Simulation summary

Formula, Symmetry, Case, Theory, Remark, Result
Zr2AuAl3, R-3m, "neutral Au vacancy, 48-atom cell", DFT-PBEsol, -, electronic density of states near the Fermi level (within about 0.4 eV) 0.776 states/eV per atom
Co7Ag, "P1, triclinic", "point defect Cd_Ag, 1 of 4 replaced", DFT-r2SCAN, -, electronic density of states near the Fermi level (within about 0.4 eV) 0.795 states/eV per atom; spin polarization near the Fermi level -65.27 %; net μ_spin per cell 50.18 μB; largest single-site spin moment (m_max) 1.944 μB
ZrSnS2Te2, "P-3m1, trigonal", -, DFT (LDA), -, electronic density of states near the Fermi level (within about 0.4 eV) 0.454 states/eV per atom
Cu2CoTi3S8, "R-3m, rhombohedral", "point defect P_S (next to 1 Cu and 3 Ti), 1 of 16 replaced", DFT-PBEsol, -, electronic density of states near the Fermi level (within about 0.4 eV) 0.426 states/eV per atom; net μ_spin per cell 0.000 μB; largest single-site spin moment (m_max) 0.000 μB
Mg2Au3Ag3, "Immm, orthorhombic", "point defect Ni_Au (14-fold site), 1 of 12 replaced", DFT-PBEsol, -, electronic density of states near the Fermi level (within about 0.4 eV) 0.305 states/eV per atom
La14InSn, P4/mmm, "neutral La vacancy (site 2 of 5), 32-atom cell", r²SCAN+SOC, -, electronic density of states near the Fermi level (within about 0.4 eV) 1.355 states/eV per atom
Ag2ZnGeSe3Te, Amm2, -, SCAN+rVV10, -, electronic density of states near the Fermi level (within about 0.4 eV) 0.250 states/eV per atom
AuBi2As, "R3m, rhombohedral", "point defect Sn_Bi (site 1 of 2), doped with 25% tin", DFT-PBEsol, -, electronic density of states near the Fermi level (within about 0.4 eV) 0.449 states/eV per atom
Ti5Hf2C2N5, "P-1, triclinic", "point defect O_N (next to 6 Ti), 1 of 10 replaced", DFT-r2SCAN, -, electronic density of states near the Fermi level (within about 0.4 eV) 0.330 states/eV per atom
Sc3Pd2In4, "P3, trigonal", "point defect Hf_Sc, 1 of 9 replaced", DFT-HSE06, -, electronic density of states near the Fermi level (within about 0.4 eV) 0.290 states/eV per atom
Ge5Si2C, "Pm, monoclinic", "point defect Al_Ge (site 4 of 5), doped with 2.5% aluminum", DFT-r2SCAN, -, electronic density of states near the Fermi level (within about 0.4 eV) 0.112 states/eV per atom
manganese distannide (MnSn2), "I4/mcm, tetragonal", "point defect Ta_Sn, 1 of 16 replaced", DFT-PBEsol, -, electronic density of states near the Fermi level (within about 0.4 eV) 0.645 states/eV per atom; spin polarization near the Fermi level -24.89 %; net μ_spin per cell 15.42 μB; largest single-site spin moment (m_max) 2.321 μB
Fe13Ge3, Pm-3m, -, DFT-PBEsol, -, electronic density of states near the Fermi level (within about 0.4 eV) 0.974 states/eV per atom; spin polarization near the Fermi level -1.05 %; largest single-site spin moment (m_max) 2.477 μB
NbMn8Ru3, P3m1, "neutral Ru vacancy (next to 12 Mn, 3 Nb and 1 Ru), 36-atom cell", vdW-DF2, -, electronic density of states near the Fermi level (within about 0.4 eV) 1.207 states/eV per atom
TaMoRu5Co, "I4mm, tetragonal", -, DFT-PBEsol, -, electronic density of states near the Fermi level (within about 0.4 eV) 1.011 states/eV per atom; mixing enthalpy with respect to P4/mmm Ta2Ru5Co and P4/mmm Mo2Ru5Co -3.611 meV/atom
Zn3In2Ge3N8, "Cmm2, orthorhombic", "point defect V_In[0] (site 1 of 2), periodic cell with 32 atoms", DFT-PBEsol, "doubtful: the cell, or its vacuum, may be too small for this result", electronic density of states near the Fermi level (within about 0.4 eV) 0.160 states/eV per atom
Rh3Ni2, "I4/mmm, tetragonal", "point defect Pd_Rh (next to 4 Ni and 8 Rh), 1 of 15 replaced", BEEF-vdW, -, electronic density of states near the Fermi level (within about 0.4 eV) 1.747 states/eV per atom
CaRh2Ge2, I4/mmm, "neutral Ge interstitial, 25-atom cell", DFT-HSE06, -, electronic density of states near the Fermi level (within about 0.4 eV) 0.319 states/eV per atom
La2Ru3CoGa4, C222, -, DFT-HSE06, "doubtful: the average over energy may be far from the value at the Fermi level itself, and can even change the other way", electronic density of states near the Fermi level (within about 0.4 eV) 0.346 states/eV per atom
B2 VRu, Pm-3m, "Hf substituting for Ru, 25% Hf", HISS, -, electronic density of states near the Fermi level (within about 0.4 eV) 0.534 states/eV per atom
ordered Hf0.75Ti0.25N, "Cmmm, orthorhombic", "point defect V_Ti[0], periodic cell with 32 atoms", DFT-PBEsol, -, electronic density of states near the Fermi level (within about 0.4 eV) 0.298 states/eV per atom
Hf2Zr2Al2C5, Cm, -, DFT-HSE06, -, electronic density of states near the Fermi level (within about 0.4 eV) 0.257 states/eV per atom
URhSn, "P-62m, hexagonal", "point defect V_Sn[0], periodic cell with 27 atoms", DFT-r2SCAN, -, electronic density of states near the Fermi level (within about 0.4 eV) 0.982 states/eV per atom; spin polarization near the Fermi level 53.63 %; net μ_spin per cell 20.56 μB; largest single-site spin moment (m_max) 2.356 μB
Nb2MnSi2, "P4/mbm, tetragonal", "point defect Sb_Si, 1 of 12 replaced", HSE12s, not the ground state, electronic density of states near the Fermi level (within about 0.4 eV) 0.344 states/eV per atom; spin polarization near the Fermi level 56.90 %; net μ_spin per cell 20.27 μB; largest single-site spin moment (m_max) 4.197 μB